{"compound": "P21/c monoclinic phase of HfO₂ with Sc dopants at 6.25% of cation sites and charge-neutralizing O vacancies at 1.56% of sites", "system": "-3% biaxial strain relative to the polar phase's (001) plane, lowest-energy orientation for this phase, one Hf₃₀Sc₂O₆₃ SQS cell", "method": "r2SCAN+rVV10", "remark": "not checked against measurements", "computed band gap (counting any defect levels) [eV]": 4.04}
{"compound": "lanthanum and cerium co-doped monoclinic Hf₀.₅Zr₀.₅O₂ (P21/c) on 12.5% and 6.25% of cation sites respectively, with 3.12% of O sites vacant for charge compensation", "system": "σ = 0, single SQS configuration, Hf₁₃Zr₁₃La₄Ce₂O₆₂", "method": "HSE06 hybrid DFT", "remark": "not checked against measurements", "computed band gap (counting any defect levels) [eV]": 3.93}
{"compound": "monolayer of PtSe₂ stacked on an identically oriented SnS₂ monolayer in the AbC BcA arrangement", "system": "atomic planes listed from the bottom, A/B/C for anions, layers strained to share one in-plane unit cell", "method": "DFT-LDA", "remark": "not checked against measurements", "computed band gap [eV]": 0.37}
{"compound": "charge-compensated Y/Ti co-doped polar orthorhombic Hf₀.₅Zr₀.₅O₂ (Pca2_1) with Y on 6.25% and Ti on 3.12% of cation sites and vacancies on 1.56% of O sites", "system": "stress-free, one Zr₁₅Hf₁₄Y₂TiO₆₃ SQS, homogeneous ferroelectric reversal, oxygen shifting across the cation planes via the Pbcm phase", "method": "HSE06 on r2SCAN+rVV10 geometries", "computed band gap (at the transition state) [eV]": 4.55}
{"compound": "P21/c phase of Hf₀.₅Zr₀.₅O₂", "system": "+1% biaxial strain relative to the polar phase's (111) plane, lowest-energy orientation for this phase, one Hf₁₆Zr₁₆O₆₄ SQS cell", "method": "DFT-LDA", "remark": "not checked against measurements", "computed band gap [eV]": 4.00}
{"compound": "HfO₂ in the polar orthorhombic Pca2_1 phase", "system": "biaxial strain +3% in the (011) film plane, domain-wall-free polarization switching through the t-phase", "method": "HSE06 on r2SCAN+rVV10 geometries", "remark": "the tetragonal structure is distorted", "computed band gap (at the transition state) [eV]": 6.31}
{"compound": "rutile-type TiO₂ with 2 substitutional Al on the Ti sublattice and 1 vacancy on the O sublattice per 16-formula-unit cell", "system": "lowest-energy arrangement considered, -2% biaxial epitaxial strain, (100) film, space group Cm, No. 8", "method": "HSE06 on r2SCAN+rVV10 geometries", "remark": "not checked against measurements; the rutile cell can't hold a distortion that may lower it", "computed band gap [eV]": 3.58}
{"compound": "P21/c monoclinic phase of ZrO₂ with Ga dopants at 12.5% of cation sites and charge-neutralizing O vacancies at 3.12% of sites", "system": "+2% biaxial strain relative to the polar phase's (001) plane, lowest-energy orientation for this phase, one Zr₂₈Ga₄O₆₂ SQS cell", "method": "r2SCAN+rVV10", "remark": "not checked against measurements", "computed band gap (counting any defect levels) [eV]": 4.05}
{"compound": "rutile-type TiO₂ with 2 substitutional Sc on the Ti sublattice and 1 vacancy on the O sublattice per 8-formula-unit cell", "system": "lowest-energy configuration found, (110) film under -2% biaxial strain, space group Imm2", "method": "DFT-LDA", "remark": "not checked against measurements; for one orientation of the dopants", "computed band gap [eV]": 2.42}
{"compound": "N-doped Pca2₁ ZrO₂ with N substituting on 3.12% of the anion sublattice and compensating O vacancies on 1.56% of O sites", "system": "stress-free conditions, Zr₃₂O₆₁N₂ computational cell, concerted polarization reversal of the whole cell via the tetragonal state", "method": "HSE06 on r2SCAN+rVV10 geometries", "computed band gap (at the transition state) [eV]": 4.74}
{"compound": "polar orthorhombic (Pca21) HfO₂ with Ca on 3.12% of the cation sites and compensating vacancies on 1.56% of the O sites", "system": "uniform switching through the tetragonal structure, (001) film, ε_biax = 0%, one quasirandom Hf₃₁CaO₆₃ cell", "method": "HSE06 on r2SCAN+rVV10 geometries", "computed band gap (at the transition state) [eV]": 5.76}
{"compound": "perovskite (SrTiO₃)_8 containing 4 substitutional Sn at Ti positions", "system": "one quasi-random cell, stress-free, space group Cc", "method": "DD-PBE0 on r2SCAN+rVV10 geometries", "remark": "not checked against measurements", "computed band gap [eV]": 4.61}
{"compound": "O-doped wurtzite AlN with O on 6.25% of anion sites and charge-compensating vacancies on 2.08% of cation sites", "system": "(0001) film, ε_biaxial = -1%, Al₄₇N₄₅O₃ per cell", "method": "HSE06 on r2SCAN+rVV10 geometries", "remark": "this method missed its lab check", "computed band gap (counting any defect levels) [eV]": 4.76}
{"compound": "monoclinic P21/c phase of HfO₂ with 6.25 cat.% Y, a compensating O-vacancy site fraction of 1.56% and an uncompensated one of 3.12%", "system": "σ = 0, single SQS configuration, Hf₃₀Y₂O₆₁", "method": "HSE06 hybrid DFT", "remark": "not checked against measurements", "computed band gap (counting any defect levels) [eV]": 1.62}
{"compound": "wurtzite AlN with Li on 8.33% of the cation sites and Si on 16.7% of the cation sites", "system": "stress-free, one quasi-random Al36Si8Li4N48 cell", "method": "r2SCAN meta-GGA", "remark": "the same calculation in HSE06 missed its lab check", "computed band gap (counting any defect levels) [eV]": 3.04}
{"compound": "Al-doped tetragonal (P42/nmc) Hf₀.₇₅Zr₀.₂₅O₂ with Al on 12.5% of cation sites and compensating vacancies on 3.12% of O sites", "system": "σ = 0, single SQS configuration, Hf₂₁Zr₇Al₄O₆₂", "method": "r2SCAN+rVV10", "remark": "not checked against measurements; the tetragonal cell is distorted, and is tetragonal only on average", "computed band gap (counting any defect levels) [eV]": 4.45}
{"compound": "HfO₂ (polar orthorhombic, No. 29) doped with Lu and Nb on 3.12% and 3.12% of the cation sites respectively", "system": "σ = 0, single SQS configuration, Hf₃₀LuNbO₆₄", "method": "HSE06 hybrid DFT", "remark": "not checked against measurements", "computed band gap (counting any defect levels) [eV]": 4.75}
{"compound": "wurtzite Ga₀.₇₅Sc₀.₂₅N alloyed with La at 2.08% of the cation sites", "system": "σ = 0, single SQS configuration, Ga₃₅Sc₁₂LaN₄₈", "method": "r2SCAN meta-GGA", "remark": "the same calculation in HSE06 missed its lab check", "computed band gap (counting any defect levels) [eV]": 2.72}
{"compound": "rutile-type TiO₂ with 1 substitutional Pb on the Ti sublattice and 1 vacancy on the O sublattice per 12-formula-unit cell", "system": "lowest-energy configuration found, zero stress, space group Pm", "method": "HSE06 on r2SCAN+rVV10 geometries", "remark": "not checked against measurements; the rutile cell is partly reconstructed; the rutile cell can't hold a distortion that may lower it", "computed band gap [eV]": 3.34}
{"compound": "rutile-type TiO₂ with 2 substitutional La on the Ti sublattice and 1 vacancy on the O sublattice per 8-formula-unit cell", "system": "most energetically favorable configuration examined, (101) film epitaxially constrained to the SnO₂ lattice, symmetry P1", "method": "r2SCAN+rVV10", "remark": "not checked against measurements; the rutile cell is probably only metastable; the rutile cell is partly reconstructed; for one orientation of the dopants", "computed band gap [eV]": 3.21}
{"compound": "wurtzite AlN with Be on 4.17% of the cation sites and O on 4.17% of the anion sites", "system": "σ = 0, single SQS configuration, Al₄₆Be₂N₄₆O₂", "method": "HSE06 on r2SCAN+rVV10 geometries", "remark": "this method missed its lab check", "computed band gap (counting any defect levels) [eV]": 5.57}
{"compound": "antipolar orthorhombic (Pbca) ZrO2 with Ga on 3.12% of the cation sites, Sc on 3.12% of the cation sites and compensating vacancies on 1.56% of the O sites", "system": "stress-free, one quasi-random Zr30GaScO63 cell", "method": "HSE06 on r2SCAN+rVV10 geometries", "remark": "not checked against measurements", "computed band gap (counting any defect levels) [eV]": 5.24}
{"compound": "antipolar Pbca phase of HfO₂ with 6.25% Si substitution on the cation sublattice", "system": "+3% biaxial strain relative to the polar phase's (111) plane, lowest-energy orientation for this phase, one Hf₃₀Si₂O₆₄ SQS cell", "method": "r2SCAN+rVV10", "remark": "not checked against measurements", "computed band gap (counting any defect levels) [eV]": 4.36}
{"compound": "rs-GaN doped with 12.5% O (anion-site basis) and containing 4.17% compensating cation vacancies (cation-site basis)", "system": "variable-cell relaxation to zero stress, Ga₄₆N₄₂O₆ supercell", "method": "HSE06 on r2SCAN+rVV10 geometries", "remark": "this method missed its lab check", "computed band gap (counting any defect levels) [eV]": 2.49}
{"compound": "gadolinium- and scandium-doped HfO₂ in the nonpolar Pbcn o-phase (6.25% and 6.25% of cation sites, respectively) with a compensating oxygen deficiency of 3.12% of the O sites", "system": "σ = 0, single SQS configuration, Hf₂₈Gd₂Sc₂O₆₂", "method": "r2SCAN meta-GGA", "remark": "not checked against measurements; 4f levels left out", "computed band gap (counting any defect levels) [eV]": 4.18}
{"compound": "Pbcn ZrO₂ with 12.5% Mo on the cation sublattice and 6.25% of the cation sites left vacant for charge compensation", "system": "σ = 0, single SQS configuration, Zr₂₆Mo₄O₆₄", "method": "HSE06 on r2SCAN+rVV10 geometries", "remark": "not checked against measurements", "computed band gap (counting any defect levels) [eV]": 3.26}
{"compound": "charge-compensated P-doped monoclinic HfO₂ (P21/c) with P on 12.5% of the metal sites and metal vacancies on 3.12% of the metal sites", "system": "σ = 0, single SQS configuration, Hf₂₇P₄O₆₄", "method": "HSE06 on r2SCAN+rVV10 geometries", "remark": "not checked against measurements", "computed band gap (counting any defect levels) [eV]": 5.52}
{"compound": "zinc blende AlN with Ca on 4.17% of the cation sites and Ti on 4.17% of the cation sites", "system": "stress-free, one quasi-random Al44Ca2Ti2N48 cell", "method": "DFT (PBEsol)", "remark": "the same calculation in HSE06 missed its lab check", "computed band gap (counting any defect levels) [eV]": 1.88}
{"compound": "aluminum–scandium co-doped tetragonal ZrO₂ (P42/nmc), on 3.12% and 3.12% of cation sites respectively, with 1.56% of O sites vacant as compensation", "system": "σ = 0, single SQS configuration, Zr₃₀AlScO₆₃", "method": "DFT-LDA", "remark": "not checked against measurements", "computed band gap (counting any defect levels) [eV]": 3.93}
{"compound": "hexagonal CaTiO₃ with 4H stacking", "system": "P31c symmetry, under stress-free conditions", "method": "HSE06 on r2SCAN+rVV10 geometries", "remark": "not checked against measurements; the 4H hexagonal cell's phonons weren't tested", "computed band gap [eV]": 4.46}
{"compound": "polar orthorhombic (Pca21) ZrO2 with Sr on 3.12% of the cation sites and compensating vacancies on 1.56% of the O sites", "system": "(111) film at +1% biaxial strain, one quasi-random Zr31SrO63 cell", "method": "HSE06 on r2SCAN+rVV10 geometries", "remark": "not checked against measurements", "computed band gap (counting any defect levels) [eV]": 5.06}
{"compound": "(Lu, Nb) co-doped monoclinic ZrO₂ (P21/c) with 3.12% Lu and 3.12% Nb on the cation sites", "system": "σ = 0, single SQS configuration, Zr₃₀LuNbO₆₄", "method": "DFT-LDA", "remark": "not checked against measurements", "computed band gap (counting any defect levels) [eV]": 3.10}